Simulation summary

Q: What does PBEsol give for potassium lutetium indium bromide (KLuIn2Br6) (R3)?
A: The calculated minimum direct band gap is 3.371 eV.

Q: What does PET-OMat-S (machine-learned potential) give for Rb2TeBr4 (I4/mmm)?
A: The min. optical phonon freq. at Γ (imag. as negative) is 25.44 cm-1.

Task: estimate the PBEsol result for the Sr-Pd-Al-Ga compound Sr2PdAl2Ga (P-6m2).
Answer: formation energy per atom -0.45 eV per atom

Q: What does mBEEF give for Ga3AlP2N2 (Pmm2) (remark: doubtful: it includes the strain energy of another functional's geometry)?
A: The Ga3AlN4–Ga3AlP4 mixing energy (Pmm2 endmembers as reference) is 269.9 meV/atom.

When AgAlSe2 (chalcopyrite, I-42d) is measured, the band gap is 2.55 eV.
Q: What does HSEsol give for silver aluminum selenide (AgAlSe2) (Pmn21)?
A: The calculated energy gap is 0.66 eV.

Q: What does PBEsol give for In2B3AsBi4 (R3m)?
A: The calculated energy gap is 0.00 eV.

Q: What does mBEEF give for the Mo-Co compound MoCo2 (Cmcm) (at p = 10 GPa)?
A: The N(E) within ~0.2 eV of EF is 0.933 states/eV per atom.

Task: estimate the PBEsol result for the Pt-Rh compound PtRh3 (Pm-3m).
Answer: min. optical phonon freq. at Γ (imag. as negative) 162.7 cm-1, λ 0.390 and electron mean free path at 300 K 6.785 nm